PBEsol gives interstitial N in a stack of monoclinic HfO2(010) between W(110) electrodes with 5.6 more O per nm² (1.7 Å from the outermost electrode layer at interface 1, areal density 9.4×10¹³ cm⁻²) (remark: one site in one model; the defect moves or rebonds away from this site; not checked against measurements) a formation energy with E_F at the electrode Fermi level, relative to N2 molecules of -1.51 eV.
HSE06 predicts that V_O in TaN(001)/a-SiO2/TaN(001) with 4.0 additional O/nm² (in amorphous SiO2, 3.9 Å from the outermost electrode layer at interface 2, site with 2 Si nearest neighbours, areal density 8.0×10¹³ cm⁻²) (remark: one site in one model; not checked against measurements) has a formation energy with E_F at the electrode Fermi level, relative to O2 molecules of 4.37 eV and a ΔE(O: this site → nearer interface), negative if favorable of 1.06 eV.
r2SCAN predicts that interstitial N in a stack of amorphous Al2O3 between W(110) electrodes with 6.2 more O per nm² (1.3 Å from the electrode's outer plane at interface 1, 8.8×10¹³ per cm²) (remark: one site in one model; the defect moves or rebonds away from this site; includes a wider rearrangement of the stack; not checked against measurements) has a formation energy with E_F at the electrode Fermi level, relative to N2 molecules of -1.97 eV.
LAK predicts that interstitial H in a stack of amorphous ZrO2 between TiN(001) electrodes (1.8 Å from the electrode's outer plane at interface 1, 8.6×10¹³ per cm²) (remark: one site in one model; not checked against measurements) has a formation energy with E_F at the electrode Fermi level, relative to H2 molecules of -0.80 eV.